The Cl–Cl solute pair (both atoms on Mo lattice sites) in molybdenum [#229] (108-site cell, d = 2.78 Å (sites 2.73 Å apart), no host neighbours in common) was studied in r2SCAN, where its displacement of Cl off the lattice site (the higher of its 2 distinct values) equals 0.75 Å.